{"formula": "PdS2O7", "sg": "P21/c", "xc": "DFT (r2SCAN)", "electron DOS effective mass [m_0]": 25, "NC (300 K) [cm⁻³]": 3.2e+21, "energy of the next conduction band above the lowest one [eV]": 0.00, "hole effective mass [m_0]": 6.6, "valence band DOS mass [m_0]": 5.9, "valence band effective density of states Nv at 300 K [cm⁻³]": 3.6e+20}
{"formula": "FeSCl7", "sg": "P21/c", "xc": "r2SCAN+U+rVV10", "electron DOS effective mass [m_0]": 10, "NC (300 K) [cm⁻³]": 8e+20, "energy offset of the next same-spin conduction band [eV]": 0.00, "hole effective mass [m_0]": 20, "valence band DOS mass [m_0]": 13, "valence band effective density of states Nv at 300 K [cm⁻³]": 1.2e+21}
{"formula": "BaAg₂GeS₄", "sg": "I4̄2m", "xc": "DFT (r2SCAN)", "electron DOS effective mass [m_0]": 0.24, "NC (300 K) [cm⁻³]": 3e+18, "energy of the next conduction band above the lowest one [eV]": 1.94, "hole effective mass [m_0]": 0.59, "valence band DOS mass [m_0]": 0.59, "valence band effective density of states Nv at 300 K [cm⁻³]": 1.1e+19}
{"formula": "Bi₆IrO₁₂", "sg": "R3̄", "xc": "DFT (r2SCAN)", "electron DOS effective mass [m_0]": 3.6, "NC (300 K) [cm⁻³]": 1.7e+20, "energy offset of the next same-spin conduction band [eV]": 0.13, "hole effective mass [m_0]": 2.5, "valence band DOS mass [m_0]": 5.8, "valence band effective density of states Nv at 300 K [cm⁻³]": 3.5e+20}
{"formula": "Zn3(PO4)2·4H2O", "sg": "P-1", "xc": "DFT (r2SCAN)", "electron DOS effective mass [m_0]": 0.46, "NC (300 K) [cm⁻³]": 7.8e+18, "energy of the next conduction band above the lowest one [eV]": 2.43, "hole effective mass [m_0]": 8.4, "valence band DOS mass [m_0]": 8.8, "valence band effective density of states Nv at 300 K [cm⁻³]": 6.5e+20}
{"formula": "C₃H₁₂N₁₂O₃", "sg": "P1̄", "xc": "r2SCAN+rVV10", "electron DOS effective mass [m_0]": 15, "NC (300 K) [cm⁻³]": 1.4e+21, "energy of the next conduction band above the lowest one [eV]": 0.00, "hole effective mass [m_0]": 17, "valence band DOS mass [m_0]": 14, "valence band effective density of states Nv at 300 K [cm⁻³]": 1.3e+21}
{"formula": "wurtzite LiBr", "sg": "P63mc", "xc": "DFT (r2SCAN)", "electron DOS effective mass [m_0]": 0.42, "NC (300 K) [cm⁻³]": 6.7e+18, "energy of the next conduction band above the lowest one [eV]": 1.90, "hole effective mass [m_0]": 2.1, "valence band DOS mass [m_0]": 2.6, "valence band effective density of states Nv at 300 K [cm⁻³]": 1.1e+20}
{"formula": "MnHfO₄", "sg": "P2/c", "xc": "r2SCAN+U", "electron DOS effective mass [m_0]": 4.9, "NC (300 K) [cm⁻³]": 2.7e+20, "energy offset of the next same-spin conduction band [eV]": 0.00, "hole effective mass [m_0]": 3.8, "valence band DOS mass [m_0]": 5.3, "valence band effective density of states Nv at 300 K [cm⁻³]": 3.1e+20}
{"formula": "Cs3Pr2NdSe6", "sg": "C2/m", "xc": "r2SCAN+rVV10", "electron DOS effective mass [m_0]": 1.2, "NC (300 K) [cm⁻³]": 3.4e+19, "energy of the next conduction band above the lowest one [eV]": 0.37, "hole effective mass [m_0]": 0.79, "valence band DOS mass [m_0]": 1.6, "valence band effective density of states Nv at 300 K [cm⁻³]": 4.9e+19}
{"formula": "phosphammite ((NH₄)₂HPO₄)", "xc": "r2SCAN+rVV10", "electron DOS effective mass [m_0]": 0.51, "NC (300 K) [cm⁻³]": 9.1e+18, "energy of the next conduction band above the lowest one [eV]": 1.47, "hole effective mass [m_0]": 25, "valence band DOS mass [m_0]": 19, "valence band effective density of states Nv at 300 K [cm⁻³]": 2.1e+21}
{"formula": "C₁₆H₁₉NO₂", "sg": "P2₁", "xc": "r2SCAN+rVV10", "electron DOS effective mass [m_0]": 4.7, "NC (300 K) [cm⁻³]": 2.5e+20, "energy of the next conduction band above the lowest one [eV]": 0.05, "valence band DOS mass [m_0]": 16, "valence band effective density of states Nv at 300 K [cm⁻³]": 1.7e+21, "E(VB) − E(VB−1) [eV]": 0.00}
{"formula": "RbTlCaCl₆", "sg": "P312", "xc": "r2SCAN+rVV10", "electron DOS effective mass [m_0]": 1.0, "NC (300 K) [cm⁻³]": 2.6e+19, "energy of the next conduction band above the lowest one [eV]": 4.02, "hole effective mass [m_0]": 14, "valence band DOS mass [m_0]": 20, "valence band effective density of states Nv at 300 K [cm⁻³]": 2.3e+21}
{"formula": "ZnPaMo2O8", "sg": "I-4", "xc": "r2SCAN+U", "electron DOS effective mass [m_0]": 7.0, "NC (300 K) [cm⁻³]": 4.7e+20, "energy offset of the next same-spin conduction band [eV]": 0.96, "energy of the opposite-spin conduction band minimum above the CBM [eV]": 0.63, "hole effective mass [m_0]": 1.4, "valence band DOS mass [m_0]": 1.0}
{"formula": "Cs₂MgPo₂", "sg": "Ibam", "xc": "r2SCAN+rVV10", "electron DOS effective mass [m_0]": 0.21, "NC (300 K) [cm⁻³]": 2.4e+18, "energy of the next conduction band above the lowest one [eV]": 1.16, "hole effective mass [m_0]": 1.3, "valence band DOS mass [m_0]": 1.3, "valence band effective density of states Nv at 300 K [cm⁻³]": 3.7e+19}
{"formula": "C₁₀H₈Cl₂N₂O₂", "sg": "Cc", "xc": "r2SCAN+rVV10", "electron DOS effective mass [m_0]": 3.1, "NC (300 K) [cm⁻³]": 1.4e+20, "energy of the next conduction band above the lowest one [eV]": 0.10, "hole effective mass [m_0]": 19, "valence band DOS mass [m_0]": 13, "valence band effective density of states Nv at 300 K [cm⁻³]": 1.2e+21}
{"formula": "TiVO₄", "sg": "P2₁/c", "xc": "r2SCAN+U", "electron DOS effective mass [m_0]": 2.3, "NC (300 K) [cm⁻³]": 8.9e+19, "energy offset of the next same-spin conduction band [eV]": 0.29, "hole effective mass [m_0]": 6.8, "valence band DOS mass [m_0]": 21, "valence band effective density of states Nv at 300 K [cm⁻³]": 2.4e+21}
{"formula": "Bi₆ZnO₇(PO₄)₂", "sg": "C2", "xc": "DFT (r2SCAN)", "electron DOS effective mass [m_0]": 1.0, "NC (300 K) [cm⁻³]": 2.6e+19, "energy of the next conduction band above the lowest one [eV]": 0.38, "hole effective mass [m_0]": 7.5, "valence band DOS mass [m_0]": 6.9, "valence band effective density of states Nv at 300 K [cm⁻³]": 4.6e+20}
{"formula": "KInPuCl₅", "sg": "P1̄", "xc": "r2SCAN+rVV10", "electron DOS effective mass [m_0]": 11, "NC (300 K) [cm⁻³]": 8.7e+20, "energy offset of the next same-spin conduction band [eV]": 0.05, "energy of the opposite-spin conduction band minimum above the CBM [eV]": 1.61, "valence band DOS mass [m_0]": 19, "valence band effective density of states Nv at 300 K [cm⁻³]": 2.1e+21}
{"formula": "KFe(SO4)F", "sg": "C2/c", "xc": "r2SCAN+U", "electron DOS effective mass [m_0]": 16, "NC (300 K) [cm⁻³]": 1.6e+21, "energy offset of the next same-spin conduction band [eV]": 0.00, "valence band DOS mass [m_0]": 19, "valence band effective density of states Nv at 300 K [cm⁻³]": 2.1e+21, "energy separation to the next valence band of the same spin [eV]": 0.00}
{"formula": "PdC₈O₂N₂H₁₀I₂", "sg": "P1̄", "xc": "r2SCAN+rVV10", "electron DOS effective mass [m_0]": 6.1, "NC (300 K) [cm⁻³]": 3.8e+20, "energy of the next conduction band above the lowest one [eV]": 1.00, "hole effective mass [m_0]": 2.6, "valence band DOS mass [m_0]": 3.1, "valence band effective density of states Nv at 300 K [cm⁻³]": 1.4e+20}
{"formula": "K2Mg2PoO6", "sg": "C2/m", "xc": "DFT (r2SCAN)", "electron DOS effective mass [m_0]": 0.74, "NC (300 K) [cm⁻³]": 1.6e+19, "energy of the next conduction band above the lowest one [eV]": 3.75, "hole effective mass [m_0]": 5.0, "valence band DOS mass [m_0]": 4.8, "valence band effective density of states Nv at 300 K [cm⁻³]": 2.6e+20}
{"formula": "CrTiVO6", "sg": "P42nm", "xc": "r2SCAN+U", "electron DOS effective mass [m_0]": 1.3, "NC (300 K) [cm⁻³]": 3.5e+19, "energy offset of the next same-spin conduction band [eV]": 0.00, "energy of the opposite-spin conduction band minimum above the CBM [eV]": 0.36, "hole effective mass [m_0]": 2.3, "valence band DOS mass [m_0]": 2.9}
{"formula": "PbCdMnF6", "sg": "P-31c", "xc": "r2SCAN+U", "electron DOS effective mass [m_0]": 0.42, "NC (300 K) [cm⁻³]": 6.9e+18, "energy offset of the next same-spin conduction band [eV]": 0.75, "energy of the opposite-spin conduction band minimum above the CBM [eV]": 0.17, "hole effective mass [m_0]": 2.7, "valence band DOS mass [m_0]": 2.4}
{"formula": "KCoBr₂F", "sg": "P2₁/m", "xc": "r2SCAN+U+rVV10", "electron DOS effective mass [m_0]": 20, "NC (300 K) [cm⁻³]": 2.3e+21, "energy offset of the next same-spin conduction band [eV]": 0.00, "hole effective mass [m_0]": 9.2, "valence band DOS mass [m_0]": 8.3, "valence band effective density of states Nv at 300 K [cm⁻³]": 6e+20}